Within RPBE//r2SCAN+rVV10, the reaction O-Ge(OEt)3* + Se(SiMe3)2 → O-Ge(OEt)2(Se(SiMe3))* + SiMe3(OEt) (ligand swap with a co-reactant; following O-H* + Ge(OEt)4 → O-Ge(OEt)3* + EtOH; the grafted Ge is bonded to one O of the surface) on α-cristobalite SiO2(101) slab with 4.9 single Si–OH groups per square nanometer of surface (1.63 nm² cell) (remark: not checked against measurements) is found to have an activation barrier (from the adsorbed state) of 1.74 eV, a transition-state energy (relative to the separated reactants) of 2.14 eV, a reverse barrier (from the adsorbed products) of 2.23 eV and an overall barrier (largest rise from any state to a later one, desorption included) of 2.14 eV.

The reaction O-H* + (O)2InMe* → (O)3In* + CH4 (later ligand exchange; following O-H* + InMe3 → O-InMe2* + CH4 and then O-H* + O-InMe2* → (O)2InMe* + CH4; the grafted In is bonded to two O and one OH of the surface) on hydroxylated α-Al2O3(0001) with 15.3 bridging OH per nm² (1.37 nm² cell) was studied in RPBE//r2SCAN+rVV10 (remark: r2SCAN+rVV10 missed its lab check on barriers), where its activation barrier (from the start of the path) equals 2.21 eV and its reverse barrier (from the adsorbed products) equals 0.90 eV.

Within HSE06-D3(BJ)//r2SCAN+rVV10, the reaction F* + H* → HF(g) (recombinative desorption) at facing atoms of two dimer rows (Ge-F and Ge-H) on H/Ge(001)-(2×1), H-covered everywhere but the reaction site (2.56 nm² cell) (remark: r2SCAN+rVV10 missed its lab check on barriers; a state with two lone dangling bonds may have a lower, spin-polarized form) is found to have an activation barrier of 2.26 eV, a reverse barrier (from the adsorbed products) of 0.58 eV and an overall barrier (largest rise from any state to a later one, desorption included) of 2.26 eV.

Within HSE06-D3(BJ)//r2SCAN+rVV10 with a ωB97M-V cluster correction, the reaction N-H* + BF3 → N-BF2* + HF (first ligand exchange) on (0001) face of β-Si3N4 bearing 6.0 NH2 and 6.0 NH per 100 Å² (1.50 nm² cell) (remark: r2SCAN+rVV10 missed its lab check on barriers; a lower path may exist) is found to have an activation barrier (from the adsorbed state) of 1.73 eV, a transition-state energy (relative to the separated reactants) of 0.31 eV and a reverse barrier (from the adsorbed products) of 0.49 eV.

Within HSE06-D3(BJ)//r2SCAN+rVV10 with a CCSD(T) cluster correction, the etch step (*Si)3Si(OH) + H2O(g) + NH3(g) → (*Si)2Si(OH)2 + *SiH + NH3(g) (H2O breaking the Si-Si back bond, with NH3 as the proton's relay) on Si(111) surface with each topmost Si atom bonded to one H atom (1.15 nm² cell) (remark: r2SCAN+rVV10 missed its lab check on barriers; a higher saddle may lie on the way; the saddle covers only part of the step) is found to have an activation barrier (from the adsorbed state) of 2.40 eV, a transition-state energy (relative to the separated reactants) of 1.53 eV and a reverse barrier (from the adsorbed products) of 1.82 eV.

The etch step (*Ge)(*Si)(*SiH)GeF + HF(g) → (*Si)(*SiH)GeF2 + *GeH (HF breaking the Ge-Ge back bond) on hydrogen-passivated Si0.5Ge0.5(100)-2×1 surface with a single H bonded to every dimer atom (at the Ge that starts bonded to F at 1.77, Si at 2.40, Si at 2.47 and Ge at 2.44 Å, whose 2.44 Å bond breaks, 1.22 nm² cell) was studied in HSE06-D3(BJ)//r2SCAN+rVV10 with a ωB97M-V cluster correction (remark: r2SCAN+rVV10 missed its lab check on barriers; one random arrangement of the alloy), where its activation barrier (from the adsorbed state) equals 1.99 eV, its transition-state energy (relative to the separated reactants) equals 1.48 eV and its reverse barrier equals 1.30 eV.